Computed values

* Z-phase CrTaN (P4/nmm): r²SCAN volumetric mass density 12.30 g/cc, formation energy ΔEcp relative to the most competing phases 83 meV per atom, cohesive energy 6.23 eV/atom, Fermi-level density of states 0.30 per eV per atom